First-principles data

Crystal, Symmetry, System, Theory, Theoretical E_g (direct) [eV]
SnBa2GeO6, "P4/mmm, #123", +1.2% isotropic strain within the (001) plane, rSCAN, 0.898